Simulation summary

monoclinic Ga3 In1 N2 Sb2 (Cm), (010) facet, 9.5 Å film
functional: HSE06
CBM depth below vacuum: 4.00 eV

orthorhombic H6 Pt1 Sr2 (Cmce), (110) facet, 10.2 Å film
functional: PBEsol
CBM depth below vacuum: 2.02 eV

orthorhombic Ba1 Si1 Sr1 (Pnma), (100) facet, 12.6 Å film
functional: SG4
CBM depth below vacuum: 1.57 eV

rhombohedral Ga2 S1 Se1 (R3m), atomically thin sheet, 2 layers
functional: PBE0@PBE
remark: doubtful
CBM depth below vacuum: 3.01 eV

rutile germanium dioxide, (100) facet, 6.6 Å film
functional: HSE06@PBE
CBM depth below vacuum: 5.67 eV

YBiO3 (R-3), (10-11) surface, 9.8 Å film
functional: HSE06
CBM depth below vacuum: 2.48 eV

Mg1 O6 Sn4 Zn1, neutral zinc antisite on the tin site (Zn_Sn) (site 2 of 4) in a sheet, 36-atom cell
functional: HSE06
remark: doubtful
CBM depth below vacuum: 2.40 eV

orthorhombic Ga1 In1 Sb2 (Pmc2₁), (110) facet, 11.6 Å film
functional: HSE06
CBM depth below vacuum: 3.76 eV